Computed values

single Hf adatom on suspended single-layer 1H-MoS₂ in which one vertical S pair is replaced by O, at the site where it adsorbs by r2SCAN+rVV10 (remark: this method missed its lab check; the atom pulls one of the sheet's from its place) => normal distance to the central plane of the 2D layer 2.24 Å
one S atom on free-standing monolayer 1H-WS2 with two S vacancies, one in each face and as close as they can be, at the transition state for passing through by r2SCAN+rVV10 (remark: bonds of the sheet break open; changing places with one of the sheet's atoms may be far easier) => d_⊥ from the sheet midplane 0.00 Å, q_Bader(S) -0.89 e, magnetic moment in the PAW sphere of S 0.09 μ_B, minimum guest-to-sheet sulfur–tungsten distance r_min 2.21 Å, largest sheet-atom displacement 0.57 Å, sheet deformation energy 4.29 eV